SrPtSn in C2/m, monoclinic by r2SCAN → optical dielectric constant (real part, 633 nm) -3.5, imaginary dielectric function ε$_2$(633 nm) 13
ScIrSb in Pnma by r2SCAN → optical dielectric constant (real part, 633 nm) 4.9, imaginary dielectric function ε$_2$(633 nm) 11
Y$_2$TaNi$_9$ in P4/mmm, tetragonal by r2SCAN → optical dielectric constant (real part, 633 nm) 4.0, imaginary dielectric function ε$_2$(633 nm) 42
Sr$_2$Pd$_4$InSi$_3$ in P$\bar{4}$m2, tetragonal by r2SCAN → optical dielectric constant (real part, 633 nm) -11, imaginary dielectric function ε$_2$(633 nm) 15